[r2SCAN meta-GGA] KCu3Re6Te3S8 (R3c): calculated E_g^dir = 1.40 eV
[r2SCAN meta-GGA] Al2S3 (Imm2): shear elastic modulus = 24 GPa, Young's modulus of elasticity = 59 GPa
[r2SCAN+rVV10] Ag2BaTe2 (Pnma), (1 0 1) slab: surface energy = 0.59 J/m2
[r2SCAN meta-GGA] AuAg2PSe4 (Pmn2_1), (0 1 0) slab: IP = 5.02 eV
[r2SCAN+rVV10] Sb2O2BrF (P-1): magnetic moment per atom = 0.00 μB per atom
[r2SCAN meta-GGA] W2Sn3O9 (P6_3/m): bulk elastic modulus = 21 GPa
[HSEsol] TiMgBi2O6 (R3): atomic volume = 12.2 Å³ per atom
[r2SCAN meta-GGA] hexagonal TaSi2, (11-20) slab: surface energy = 2.28 J/m2